Computed values

rev-vdW-DF2 on r2SCAN+rVV10 geometries predicts that the reaction Si-O + NH3 → Si-NH2 + H-O of one molecule with one Si-O bond in amorphous Hf2Si2O5N2 (at one 1.65 Å bond picked as typical, with the attacked Si bonded to 2 O and 2 N, and the leaving O to 1 Si and 2 Hf at angles of 85° and 133° to the bond) (remark: not checked against measurements; a learned potential made the glass; other bonds change too; the search is unsure in glasses with a metal; includes a lasting rearrangement of the glass) has an energy of the molecule beside the bond before it reacts (relative to the free gas and the empty glass) of 1.08 eV.
rev-vdW-DF2 on r2SCAN+rVV10 geometries predicts that the reaction Si-O + CH3OH → Si-OCH3 + H-O of one molecule with one Si-O bond in phosphosilicate glass with one P to eight Si (modelled as Si32P4O74) (at one 1.63 Å bond picked for a low transition state and for a low product, with the attacked Si bonded to 4 O, and the leaving O to 2 Si at an angle of 126° to the bond) (remark: not checked against measurements; the glass is a bond-switching model) has an energy of the molecule beside the bond before it reacts (relative to the free gas and the empty glass) of -0.38 eV.